First-principles data

At the r2SCAN meta-GGA level, the orthorhombic ordered PbSe0.4Te0.6(100) surface (space group Immm, #71) (6.7 Å thick film) (remark: doubtful: the cells may differ in a second way, such as a distortion that only some of them made, so their differences needn't come from the stated change) shows a surface formation energy of 0.43 J/m^2.
According to AM05, the (001) surface of Sc4TiO4Se4 (space group C2/m) (16.2 Å film) (remark: doubtful: it includes the strain energy of another functional's geometry) has a surface formation energy of 0.82 J/m^2.
According to MEAM (force field), the orthorhombic CoPt5(010) surface (space group Cmmm, #65) (11.6 Å thick film) has a surface formation energy of 2.33 J/m^2.
At the SevenNet-0 (machine-learned potential) level, the cubic TiTaNbIr(110) surface (space group F-43m, #216) (13.4 Å thick film) shows a surface formation energy of 1.97 J/m^2.